the aqueous cleavage of the Si-N bond of Si(NH2)2(OH)-N(SiH3)2 (a cluster model of silicon nitride) by HF, 3 further explicit waters, etchant at 1 mol/L, associative path
functional: ωB97M-V/C-PCM//B3LYP-D4
remark: this method missed its lab check
Gibbs energy of the third reaction intermediate (adduct) minus the summed Gibbs energies of the individual reactants at 25 °C: -57.8 kJ mol⁻¹
ΔG(INT4) vs. separated reactants (adduct, 25 °C): 14.9 kJ mol⁻¹
ΔG(TS5) vs. separated reactants (H transfer, 25 °C): 16.9 kJ mol⁻¹
Gibbs free energy of the fifth intermediate (adduct) relative to the separated reactants at 25 °C: 5.7 kJ mol⁻¹
ΔG(TS6, Si–N cleavage) vs. separated reactants at 25 °C: 9.4 kJ mol⁻¹
free energy of the product complex with respect to the isolated reactants at 25 °C: -59.0 kJ mol⁻¹

the aqueous cleavage of the Si-O bond of Si(NH2)3-OSiH3 (a cluster model of silicon oxynitride) by acid hydrolysis with H3O⁺, 3 further explicit waters, etchant at 1 mol/L, associative path
functional: LC-ωPBE-D3(BJ)/SMD//B3LYP-D4
remark: this method missed its lab check
Gibbs energy of the third reaction intermediate (adduct) minus the summed Gibbs energies of the individual reactants at 25 °C: -115.7 kJ mol⁻¹
ΔG<sub>TS4</sub> relative to the sum of the isolated reactants (transfer of 2 H, T = 25 °C): -19.1 kJ mol⁻¹
ΔG(INT4) vs. separated reactants (adduct, 25 °C): -16.0 kJ mol⁻¹
Gibbs free energy at 25 °C of the fifth transition structure (breaking Si–O bond) referenced to the infinitely separated reactants: -8.7 kJ mol⁻¹
free energy of the product complex with respect to the isolated reactants at 25 °C: -74.1 kJ mol⁻¹

reaction of NH<sub>2</sub>OH, via its O atom, with the SnO<sub>2</sub> cluster model Sn(OH)<sub>3</sub>-OSn(OH)<sub>3</sub> that breaks the Sn–O bond in aqueous solution, 3 additional explicit water molecules, 1 M etchant, pathway in which the metal first binds the incoming group
functional: PBE0-D3(BJ)/SMD//B3LYP-D4
remark: this method missed its lab check; includes the metal's uptake of water; the metal may hold too few waters; forms with a further bridge, which can be much lower, were left out
ΔG of INT3 vs. separated reactants (bond intact, new ligand other than H2O on the metal, 25 °C): -41.1 kJ mol⁻¹
free energy of the product complex with respect to the isolated reactants at 25 °C: -45.7 kJ mol⁻¹

cleavage of the Si-N bond in SiF<sub>3</sub>-NHSiH<sub>3</sub> (Si3N4 cluster model) by aqueous HF in the presence of acetic acid, microsolvated by 3 additional H2O, c(preassociated etchant) = 1 mol/L, associative path
functional: ωB97M-V/SMD//B3LYP-D4
remark: this method missed its lab check
Gibbs energy of the third reaction intermediate (adduct) minus the summed Gibbs energies of the individual reactants at 25 °C: -57.7 kJ mol⁻¹
G<sub>TS4</sub> − ΣG(isolated reactants) at 25 °C (cleavage of the Si–N bond and transfer of H): -14.9 kJ mol⁻¹
free energy of the product complex with respect to the isolated reactants at 25 °C: -63.9 kJ mol⁻¹

the aqueous cleavage of the Si-N bond of Si(OH)3-NH2 (a cluster model of silicon nitride) by F⁻, 4 further explicit waters, etchant at 1 mol/L, associative path
functional: LC-ωPBE-D3(BJ)/SMD//B3LYP-D4
remark: this method missed its lab check
Gibbs energy of the third reaction intermediate (adduct) minus the summed Gibbs energies of the individual reactants at 25 °C: 6.6 kJ mol⁻¹
TS4 Gibbs energy ΔG referenced to the separate reactants at 25 °C (Si–N bond rupture): 18.2 kJ mol⁻¹
free energy of the product complex with respect to the isolated reactants at 25 °C: -23.4 kJ mol⁻¹

H<sub>3</sub>O⁺-mediated Si–N hydrolysis in the SiN_x cluster model Si(NHSiH<sub>3</sub>)<sub>2</sub>F-NHSiH<sub>3</sub> in aqueous acid, plus 3 explicit H2O, etchant conc. 1 M, proceeding associatively
functional: DLPNO-CCSD(T)/CBS//B3LYP-D4 plus ωB97M-V/SMD solvation
remark: this method missed its lab check
Gibbs energy of the third reaction intermediate (adduct) minus the summed Gibbs energies of the individual reactants at 25 °C: 7.4 kJ mol⁻¹
TS4 Gibbs energy ΔG referenced to the separate reactants at 25 °C (Si–N bond rupture): 20.6 kJ mol⁻¹
free energy of the product complex with respect to the isolated reactants at 25 °C: -31.9 kJ mol⁻¹

aqueous-phase HF<sub>2</sub>⁻-induced scission of the silicon–nitrogen bond in SiH(NH<sub>2</sub>)<sub>2</sub>-NHSiH<sub>3</sub> (a cluster representing hydrogen-rich nitride or polysilazane), plus 3 explicit H2O, etchant conc. 1 M, proceeding associatively
functional: ωB97M-V/C-PCM//B3LYP-D4
remark: this method missed its lab check
Gibbs energy of the third reaction intermediate (adduct) minus the summed Gibbs energies of the individual reactants at 25 °C: 29.4 kJ mol⁻¹
TS4 Gibbs energy ΔG referenced to the separate reactants at 25 °C (Si–N bond rupture): 42.3 kJ mol⁻¹
free energy of the product complex with respect to the isolated reactants at 25 °C: -40.6 kJ mol⁻¹

cleavage of the Si–O bond of Si(OH)F<sub>2</sub>-OH by F⁻ in water, plus 3 explicit H2O, etchant conc. 1 M, proceeding associatively
functional: ωB97M-V/SMD//B3LYP-D4
remark: this method missed its lab check
Gibbs energy of the third reaction intermediate (adduct) minus the summed Gibbs energies of the individual reactants at 25 °C: 20.1 kJ mol⁻¹
TS4 Gibbs energy ΔG referenced to the separate reactants at 25 °C (Si–O bond rupture): 22.8 kJ mol⁻¹

HF<sub>2</sub>⁻ pathway for Si–O cleavage of the SiO_xN_y model cluster Si(NH<sub>2</sub>)<sub>2</sub>(OH)-OSiH<sub>3</sub> in water, plus 3 explicit H2O, etchant conc. 1 M, proceeding associatively
functional: LC-ωPBE-D3(BJ)/SMD//B3LYP-D4
remark: this method missed its lab check
Gibbs energy of the third reaction intermediate (adduct) minus the summed Gibbs energies of the individual reactants at 25 °C: -36.5 kJ mol⁻¹
TS4 Gibbs energy ΔG referenced to the separate reactants at 25 °C (Si–O bond rupture): 36.9 kJ mol⁻¹
free energy of the product complex with respect to the isolated reactants at 25 °C: -22.4 kJ mol⁻¹

the aqueous cleavage of the Si-N bond of Si(CH3)(NH2)2-NHSiH3 (a cluster model of SiCN) by water (helped by H3PO4), 3 further explicit waters, etchant at 1 mol/L, associative path
functional: r2SCAN-D4/SMD//B3LYP-D4
remark: this method missed its lab check
Gibbs energy of the third reaction intermediate (adduct) minus the summed Gibbs energies of the individual reactants at 25 °C: -35.0 kJ mol⁻¹
TS4 Gibbs energy ΔG referenced to the separate reactants at 25 °C (Si–N bond rupture): -23.2 kJ mol⁻¹
free energy of the product complex with respect to the isolated reactants at 25 °C: -86.4 kJ mol⁻¹

H<sub>3</sub>O⁺-mediated Si–N hydrolysis in the SiN_x cluster model Si(NH<sub>2</sub>)<sub>3</sub>-N(SiH<sub>3</sub>)<sub>2</sub> in aqueous acid, plus 3 explicit H2O, etchant conc. 1 M, proceeding associatively
functional: ωB97M-V/SMD//B3LYP-D4
remark: this method missed its lab check
Gibbs energy of the third reaction intermediate (adduct) minus the summed Gibbs energies of the individual reactants at 25 °C: -96.1 kJ mol⁻¹
ΔG(INT4) vs. separated reactants (adduct, 25 °C): -20.4 kJ mol⁻¹
ΔG(TS5) vs. separated reactants (H transfer, 25 °C): -15.9 kJ mol⁻¹
Gibbs free energy of the fifth intermediate (adduct) relative to the separated reactants at 25 °C: -32.3 kJ mol⁻¹
ΔG(TS6, Si–N cleavage) vs. separated reactants at 25 °C: -27.4 kJ mol⁻¹
free energy of the product complex with respect to the isolated reactants at 25 °C: -103.6 kJ mol⁻¹

Si–N bond cleavage by aqueous H<sub>2</sub>F<sub>3</sub>⁻ in the silicon nitride cluster model SiF<sub>3</sub>-NHSiH<sub>3</sub>, plus 3 explicit H2O, etchant conc. 1 M, proceeding associatively
functional: ωB97M-V/C-PCM//B3LYP-D4
remark: this method missed its lab check
Gibbs energy of the third reaction intermediate (adduct) minus the summed Gibbs energies of the individual reactants at 25 °C: -53.4 kJ mol⁻¹
ΔG(isolated reactants → H-transfer TS4) at 25 °C: -34.5 kJ mol⁻¹
ΔG(INT4) vs. separated reactants (adduct, 25 °C): -42.4 kJ mol⁻¹
Gibbs free energy at 25 °C of the fifth transition structure (breaking Si–N bond) referenced to the infinitely separated reactants: -19.7 kJ mol⁻¹
free energy of the product complex with respect to the isolated reactants at 25 °C: -55.6 kJ mol⁻¹